First-principles data

GeS₂ in non-crystalline form, reaction Ge-S + HCl → Ge-Cl + H-S of one molecule with one Ge-S bond, lowest located in a site search for this bond type / PBE0-D3(BJ) on r²SCAN+rVV10 geometries (remark: barely checked against measurements; a learned potential made the glass; probably about 0.2 eV too low, to judge by coupled cluster on molecules; the molecule may have easier ways to react; the attacked bond doesn't fully break) / transition-state energy (relative to the free gas and the empty glass): -0.09 eV
amorphous hydrogenated silicon carbide (a-SiC:H) containing 42 at.% hydrogen (Si₄₀C₄₄H₆₀ model), reaction Si-C + CH3OH → Si-OCH3 + H-C of one molecule with one Si-C bond, at one 1.88 Å bond picked as typical, with the attacked Si bonded to 3 C and 1 Si, and the leaving C to 2 H and 2 Si at angles of 101°, 113° and 116° to the bond / r²SCAN+rVV10 (remark: barely checked against measurements; the glass is a bond-switching model; probably about 0.2 eV too low, to judge by coupled cluster on molecules) / transition-state energy (relative to the free gas and the empty glass): 2.89 eV / activation barrier (from the molecule's lowest state beside the bond): 2.94 eV
organosilicate glass (SiCOH) with one methyl group to each Si (modelled as Si22C22O33H66), reaction Si-CH3 + CH3OH → Si-OCH3 + CH4 of one molecule with one Si-CH3 bond, at one 1.84 Å bond picked as typical, with the attacked Si bonded to 3 O and 1 C, and the leaving C to 3 H and 1 Si at angles of 110°, 111° and 113° to the bond / r²SCAN on r²SCAN+rVV10 geometries (remark: barely checked against measurements; the glass is a bond-switching model; probably about 0.2 eV too low, to judge by coupled cluster on molecules) / transition-state energy (relative to the free gas and the empty glass): 2.25 eV / activation barrier (from the molecule's lowest state beside the bond): 2.16 eV
amorphous carbon hydrogenated to 36 at.% H (model composition C₉₆H₅₄), reaction C-C + HBr → C-Br + H-C of one molecule with one C-C bond, lowest located in a site search for this bond type / rev-vdW-DF2 on r²SCAN+rVV10 geometries (remark: barely checked against measurements; the glass is a bond-switching model; probably about 0.2 eV too low, to judge by coupled cluster on molecules; the molecule may have easier ways to react) / transition-state energy (relative to the free gas and the empty glass): 0.24 eV
α-cristobalite SiO₂(101) at a surface fluorine density of 4.9 nm⁻², etch step (*O)2SiF2 + Cl(g) → (*O)SiClF2 + *O• (Cl• breaking the Si-O back bond, from the Si side; once the site has reacted with 1 HF), A = 1.63 nm² per surface cell / HSE06-D3(BJ)//r²SCAN+rVV10 (remark: this method missed its lab check on barriers; semilocal DFT tends to lower or remove radicals' barriers; without the halogen atom's spin-orbit coupling) / transition-state energy (relative to the separated reactants): 1.49 eV
SrTiO₃ in non-crystalline form, reaction Sr-O + NH3 → Sr-NH2 + H-O of one molecule with one Sr-O bond, single 2.41 Å bond chosen for low E_TS, 7 O around the attacked Sr, 2 Ti and 1 Sr around the leaving O, whose other bonds make 106° and 159° with this one / PBE0-D3(BJ) on r²SCAN+rVV10 geometries (remark: barely checked against measurements; a learned potential made the glass; other bonds change too; probably about 0.2 eV too low, to judge by coupled cluster on molecules; the search is unsure in glasses with a metal; the attacked bond doesn't fully break) / transition-state energy (relative to the free gas and the empty glass): 0.37 eV
organosilicate glass (SiCOH) with CH3/Si = 1/3 (Si₃₀C₁₀O₅₅H₃₀ model), reaction Si-O + HBr → Si-Br + H-O of one molecule with one Si-O bond, for one 1.62 Å Si–O bond chosen for its low-energy transition state, attacked Si coordinated by 4 O, leaving O by 2 Si, Si–O–Si angle 122° / PBE0-D3(BJ) on r²SCAN+rVV10 geometries (remark: barely checked against measurements; the glass is a bond-switching model; probably about 0.2 eV too low, to judge by coupled cluster on molecules; the attacked bond doesn't fully break) / transition-state energy (relative to the free gas and the empty glass): 0.63 eV / activation barrier (from the molecule's lowest state beside the bond): 1.11 eV
amorphous GeSe2, reaction Se-Se + HBr → Se-Br + H-Se of one molecule with one Se-Se bond, at one 2.34 Å bond picked for a low transition state and for a low product, with the attacked Se bonded to 1 Se and 1 Ge, and the leaving Se to 1 Se and 1 Ge at an angle of 101° to the bond / PBE0-D3(BJ) on r²SCAN+rVV10 geometries (remark: barely checked against measurements; a learned potential made the glass; other bonds change too; probably about 0.2 eV too low, to judge by coupled cluster on molecules; the highest of 2 saddles; counted from a lower form of the glass) / transition-state energy (relative to the free gas and the empty glass): 0.71 eV
bixbyite-structure In₂O₃(111) fluorinated to 3.4 F per nm², ligand transfer F* + HBr → Br* + HF, which hands Br to a top In atom (originally bonded to 3 O and 3 F), A = 1.78 nm² per surface cell / r²SCAN+rVV10 (remark: this method missed its lab check on barriers; a barrierless path may exist) / transition-state energy (relative to the separated reactants): 0.13 eV / reverse barrier (from the adsorbed products): 1.35 eV
clean Mo(110), reaction RuCp2 → Ru(C5H5)* + C5H5* (dissociative adsorption), lateral cell area of 1.12 nm² / r²SCAN+rVV10 (remark: this method missed its lab check on barriers; a higher saddle may lie on the way; a lower path may exist; the saddle covers only a later part of the step) / transition-state energy (relative to the separated reactants): -2.30 eV
amorphous Hf2Si2O5N2, reaction Si-O + NH3 → Si-NH2 + H-O of one molecule with one Si-O bond, mean over 3 typical bonds / PBE0-D3(BJ) on r²SCAN+rVV10 geometries (remark: barely checked against measurements; a learned potential made the glass; probably about 0.2 eV too low, to judge by coupled cluster on molecules; the search is unsure in glasses with a metal; a higher saddle may lie on the way; at some sites a higher saddle may lie on the way; at some sites it includes a lasting rearrangement of the glass) / transition-state energy (relative to the free gas and the empty glass): 2.63 eV
GeSe in non-crystalline form, reaction Ge-Se + CH3OH → Ge-OCH3 + H-Se of one molecule with one Ge-Se bond, for one 2.36 Å Ge–Se bond chosen for its low-energy transition state, attacked Ge coordinated by 4 Se, leaving Se by 2 Ge, Ge–Se–Ge angle 97° / r²SCAN on r²SCAN+rVV10 geometries (remark: barely checked against measurements; a learned potential made the glass; probably about 0.2 eV too low, to judge by coupled cluster on molecules; a higher saddle may lie on the way) / transition-state energy (relative to the free gas and the empty glass): 0.90 eV / activation barrier (from the molecule's lowest state beside the bond): 1.29 eV
amorphous TiO2, reaction Ti-O + CH3OH → Ti-OCH3 + H-O of one molecule with one Ti-O bond, mean over 3 typical bonds / rev-vdW-DF2 on r²SCAN+rVV10 geometries (remark: barely checked against measurements; a learned potential made the glass; probably about 0.2 eV too low, to judge by coupled cluster on molecules; the search is unsure in glasses with a metal; at some sites the attacked bond doesn't fully break; at some sites a higher saddle may lie on the way) / transition-state energy (relative to the free gas and the empty glass): 3.80 eV
amorphous LaAlO3, reaction Al-O + CH3OH → Al-OCH3 + H-O of one molecule with one Al-O bond, lowest found in a search over such bonds / r²SCAN+rVV10 (remark: barely checked against measurements; a learned potential made the glass; probably about 0.2 eV too low, to judge by coupled cluster on molecules; the search is unsure in glasses with a metal; the molecule may have easier ways to react; the attacked bond doesn't fully break) / transition-state energy (relative to the free gas and the empty glass): 0.46 eV
HfSiO₄ in non-crystalline form, reaction Si-O + NH3 → Si-NH2 + H-O of one molecule with one Si-O bond, for one 1.6 Å Si–O bond chosen for its low-energy transition state, attacked Si coordinated by 4 O, leaving O by 2 Si, Si–O–Si angle 130° / r²SCAN+rVV10 (remark: barely checked against measurements; a learned potential made the glass; probably about 0.2 eV too low, to judge by coupled cluster on molecules; the search is unsure in glasses with a metal; the attacked bond doesn't fully break) / transition-state energy (relative to the free gas and the empty glass): 0.24 eV
La₂Si₂O₇ in non-crystalline form, reaction Si-O + NH3 → Si-NH2 + H-O of one molecule with one Si-O bond, at one 1.64 Å bond selected for low product energy, attacked Si coordinated by 4 O, leaving O by 1 Si and 2 La, its other bonds at 86° and 165° to the breaking bond / PBE0-D3(BJ) on r²SCAN+rVV10 geometries (remark: barely checked against measurements; a learned potential made the glass; other bonds change too; probably about 0.2 eV too low, to judge by coupled cluster on molecules; the search is unsure in glasses with a metal) / transition-state energy (relative to the free gas and the empty glass): 1.73 eV